Calculated properties

- AlBP2 (R3m), +2% axial strain along [0001] at fixed cross-section: HSE06 calculated smallest direct gap 2.399 eV
- ScInGa2N4 (P3m1), at 1.5 gigapascals: LDA calculated smallest direct gap 1.152 eV
- LaYTl2S4 (P2/m), +1.6% biaxial strain in the (001) plane: LDA calculated smallest direct gap 1.823 eV
- CdGa2Te4 (R-3m), on the lattice of MgGa2Te4: HSE06+D3(BJ) (remark: doubtful) calculated smallest direct gap 0.508 eV
- Rb2Ag2SeTe (P-6m2), -2% biaxial strain parallel to (10-10): HSE06 calculated smallest direct gap 0.651 eV, energy relative to the unstrained cell 3.993 meV/atom, mean in-plane stress, positive in tension -1.006 GPa
- Cs3SO4Br (P-43m): MS2 calculated smallest direct gap 3.920 eV
- rhombohedral bismuth iron oxide: LAK calculated smallest direct gap 2.273 eV
- Cd5OSe4 (I-4m2), lattice fixed to that of Cd5OS4: LDA calculated smallest direct gap 0.255 eV